## Br6 K1 Np1 Tl2 (P2₁/c)
r2SCAN+rVV10 results
distance between the nearest neptunium and bromine atoms: 2.89 Å
distance between the nearest potassium and bromine atoms: 3.18 Å
distance between the nearest thallium and bromine atoms: 3.22 Å

## PbBiO2Br (Cmcm)
r2SCAN shifted to the HSE06 gap results
n(0): 2.32
ε∞: 5.40
refractive index at 589 nm: 2.43
birefringence Δn at long wavelengths: 0.114
Δn at 589 nm: 0.126
reciprocal dispersive power: 17